Computed values

Compound & System & Theory & Remark & Isotropic ⁶⁹Ga hyperfine coupling a [MHz] & Axial ⁶⁹Ga hyperfine coupling b (A∥ = a + 2b) [MHz] \\
\hline
monoclinic gallium oxide & Ca$_{Ga}$–Va$_{O}$ center, charge +2, spin 1/2, on the Ga site with 4 O at a mean 1.84 Å and the O site with 3 Ga at a mean 1.91 Å, about C1 symmetry, nucleus: Ga with 6 O at 1.92 to 2.08 Å, 2.06 Å from the atom with the most spin & DD-PBE0 on HSE06 geometries & the isotropic part lacks core polarization & -47.3 & -0.27 \\
wurtzite gallium nitride & Pt$_{Ga}$, charge -1, spin 1, about C3v symmetry, nucleus: Ga with 4 N at 1.91 to 1.97 Å, 3.18 Å from the atom with the most spin, mean of 6 alike & r2SCAN on HSE06 geometries & the isotropic part lacks core polarization; in a test radical the isotropic part was over 25% off the all-electron value & -15.1 & 0.94 \\